At the r2SCAN level, orthorhombic HfTa3Ni2 in No. 42 shows a first-neighbor distance r(Ni–Ni) of 2.45 angstrom, a first-neighbor distance r(Ta–Ni) of 2.64 angstrom and a first-neighbor distance r(Hf–Ni) of 2.65 angstrom. According to r2SCAN, MgRuF6 in R-3 has a first-neighbor distance r(Ru–F) of 1.92 angstrom and a first-neighbor distance r(Mg–F) of 1.98 angstrom. According to r2SCAN, orthorhombic MgPd2Au8 in No. 71 has a first-neighbor distance r(Pd–Au) of 2.74 angstrom, a first-neighbor distance r(Mg–Au) of 2.77 angstrom and a first-neighbor distance r(Au–Au) of 2.86 angstrom. According to r2SCAN, orthorhombic Sr2YIn3 in No. 65 has a first-neighbor distance r(Y–In) of 3.26 angstrom and a first-neighbor distance r(Sr–In) of 3.33 angstrom. At the r2SCAN level, monoclinic Ca3Cu3Ge in No. 12 shows a first-neighbor distance r(Cu–Cu) of 2.41 angstrom, a first-neighbor distance r(Cu–Ge) of 2.46 angstrom and a first-neighbor distance r(Ca–Cu) of 2.97 angstrom. According to r2SCAN, orthorhombic RbPtO2 in No. 63 has a first-neighbor distance r(Pt–O) of 1.97 angstrom and a first-neighbor distance r(Rb–O) of 2.83 angstrom. At the r2SCAN level, orthorhombic Pt5Cu2In in No. 55 shows a first-neighbor distance r(Pt–Cu) of 2.69 angstrom and a first-neighbor distance r(Pt–In) of 2.74 angstrom. According to r2SCAN+U, AcAlPuO6 in P312 has a first-neighbor distance r(Al–O) of 1.93 angstrom, a first-neighbor distance r(Pu–O) of 2.06 angstrom and a first-neighbor distance r(Ac–O) of 2.54 angstrom. At the r2SCAN level, orthorhombic MnPtZn2 in No. 59 shows a first-neighbor distance r(Mn–Zn) of 2.65 angstrom and a first-neighbor distance r(Pt–Zn) of 2.66 angstrom. At the r2SCAN+rVV10 level, Ba6Sb2PSe in P21/c shows a first-neighbor distance r(Ba–P) of 3.10 angstrom, a first-neighbor distance r(Ba–Se) of 3.20 angstrom and a first-neighbor distance r(Ba–Sb) of 3.50 angstrom. According to r2SCAN, tetragonal Ti2Co2CuAl5 in No. 127 has a first-neighbor distance r(Co–Al) of 2.38 angstrom, a first-neighbor distance r(Ti–Co) of 2.51 angstrom and a first-neighbor distance r(Cu–Al) of 2.68 angstrom. According to r2SCAN+rVV10, rhombohedral Ba2SbI in No. 166 has a first-neighbor distance r(Ba–Sb) of 3.42 angstrom and a first-neighbor distance r(Ba–I) of 3.71 angstrom. At the r2SCAN level, Sr2CoCuSn4 in Amm2 shows a first-neighbor distance r(Co–Sn) of 2.57 angstrom, a first-neighbor distance r(Cu–Sn) of 2.57 angstrom and a first-neighbor distance r(Sr–Sn) of 3.46 angstrom. At the r2SCAN level, orthorhombic PuWN3 in No. 40 shows a first-neighbor distance r(W–N) of 1.80 angstrom and a first-neighbor distance r(Pu–N) of 2.32 angstrom. According to r2SCAN, tetragonal Hf2MnIr in No. 123 has a first-neighbor distance r(Hf–Ir) of 2.78 angstrom and a first-neighbor distance r(Hf–Mn) of 2.78 angstrom. According to r2SCAN, Ba2EuPaO6 in P21/c has a first-neighbor distance r(Pa–O) of 2.18 angstrom, a first-neighbor distance r(Eu–O) of 2.32 angstrom and a first-neighbor distance r(Ba–O) of 2.69 angstrom.